Task: estimate the r2SCAN+rVV10 result for a 3-atom nickel cluster supported on monolayer PtSe2 in the 1T phase (remark: this method missed its lab check; reactions weren't searched for, so a lower one may exist).
Answer: energy of the surface-bond-breaking configuration relative to the lowest-energy intact configuration -2.65 eV

Task: estimate the PBEsol result for a 4-atom Re cluster on bare β-Mo2N(001) (remark: the same calculation in r2SCAN+rVV10 missed its lab check; reactions weren't searched for, so a lower one may exist).
Answer: energy of the surface-bond-breaking configuration relative to the lowest-energy intact configuration -1.84 eV

Q: What does r2SCAN+rVV10 give for 6-atom Mg cluster on the clean buckled-dimer Ge(100)-p(2×2) surface (remark: this method missed its lab check; reactions weren't searched for, so a lower one may exist)?
A: The energy of the surface-bond-breaking configuration relative to the lowest-energy intact configuration is -0.08 eV.

Task: estimate the r2SCAN+rVV10 result for a 5-atom Co cluster on α-cristobalite SiO2(101) with 4.9 Si-H per nm² (remark: this method missed its lab check; reactions weren't searched for, so a lower one may exist).
Answer: energy of the surface-bond-breaking configuration relative to the lowest-energy intact configuration -2.52 eV